Cu2HgGeTeSe3 (space group Cm)
functional: r2SCAN+rVV10
quadrupole coupling size (Ge): 5.61 MHz
highest NQR line (Ge): 0.925 MHz
field gradient Vzz (Te): 40.7 ×10²¹ V/m²
field gradient's asymmetry (Te): 0.80

La4RuZn (space group C2/c)
functional: DFT (r2SCAN)
quadrupole coupling size (Zn): 1.98 MHz
highest NQR line (Zn): 0.535 MHz

Ti2RuRh9 (space group P4/mmm)
functional: DFT (r2SCAN)
quadrupole coupling size (Ru): 3.19 MHz
highest NQR line (Ru): 0.958 MHz

C14H17ClO3S (space group P21)
functional: r2SCAN+rVV10
quadrupole coupling size (Cl): 67.2 MHz
highest NQR line (Cl): 33.6 MHz

NiGaRhO4 (space group P4122)
functional: r2SCAN+U
quadrupole coupling size (Ga): 8.92 MHz
highest NQR line (Ga): 4.97 MHz
field gradient Vzz (Rh): -1.43 ×10²¹ V/m²
field gradient's asymmetry (Rh): 0.90

LiCuRhF6 (space group C2/c)
functional: r2SCAN+U
quadrupole coupling size (Cu): 148 MHz
highest NQR line (Cu): 76.9 MHz
field gradient Vzz (Rh): -2.23 ×10²¹ V/m²
field gradient's asymmetry (Rh): 0.16

La3PdSn3Ge2 (space group P-62m)
functional: DFT (r2SCAN)
quadrupole coupling size (Pd): 40.1 MHz
highest NQR line (Pd): 12.0 MHz
field gradient Vzz (Sn): -12.6 ×10²¹ V/m²
field gradient's asymmetry (Sn): 0.73
field gradient Vzz (Ge): -15.0 ×10²¹ V/m²
field gradient's asymmetry (Ge): 0.00

Li2UV2S6 (space group C2/m)
functional: DFT (r2SCAN)
quadrupole coupling size (V): 4.14 MHz
highest NQR line (V): 0.830 MHz

MgZrCr (space group P4/nmm)
functional: DFT (r2SCAN)
quadrupole coupling size (Zr): 13.7 MHz
highest NQR line (Zr): 4.12 MHz
field gradient Vzz (Cr): -0.96 ×10²¹ V/m²
field gradient's asymmetry (Cr): 0.00
quadrupole coupling size (Cr): 3.48 MHz
highest NQR line (Cr): 1.74 MHz

La2NiSb2 (space group P63/mmc)
functional: r2SCAN+rVV10
quadrupole coupling size (Ni): 14.7 MHz
highest NQR line (Ni): 7.33 MHz

Sr2Ag5Ga4 (space group Fmmm)
functional: DFT (r2SCAN)
quadrupole coupling size (Ga): 28.5 MHz
highest NQR line (Ga): 14.6 MHz

Ca2MnVO6 (space group P21/m)
functional: r2SCAN+U
quadrupole coupling size (V): 7.62 MHz
highest NQR line (V): 1.62 MHz